| compound | case | theory | remark | result |
|---|---|---|---|---|
| Hf0.5Zr0.5O2, polar orthorhombic phase (Pca21) | (101) growth plane, -2% biaxial strain, disorder represented by a single quasi-random Hf16Zr16O64 supercell | r2SCAN+rVV10 | - | mean Bader charge of Hf 2.72 e; mean Bader charge of Zr 2.69 e; mean Bader charge of O -1.35 e |
| anatase polymorph of TiO2 with 2 O-site vacancies and substitution of 4 Ti by Al per 16 formula units | most stable of the configurations tested, unstressed P-1 structure, axes as in ideal anatase with a ≤ b | PBEsol on r2SCAN+rVV10 geometries | not checked against measurements; a lower form of the anatase cell exists | mean Born effective charge of O along a -2.65 e; mean Born effective charge of O along b -2.48 e; mean Born effective charge of O along c -2.48 e |